Calculated properties

Q: What does r2SCAN meta-GGA give for Zn$_{7}$Be$_{8}$RuS$_{16}$ (space group No. 1)?
A: The enthalpy of formation is -0.95 eV per atom.

Task: estimate the r2SCAN meta-GGA result for La$_{2}$AgIn$_{8}$ (space group No. 123).
Answer: net magnetization 0.00 μB per atom

Task: estimate the r2SCAN meta-GGA result for DyBi$_{2}$O$_{4}$Br (space group No. 123) (remark: 4f moments left out).
Answer: net magnetization 0.00 μB per atom

Task: estimate the r2SCAN+rVV10 result for Sc$_{2}$AuAl$_{3}$ (space group No. 25).
Answer: atomic volume 18.3 Å^3/atom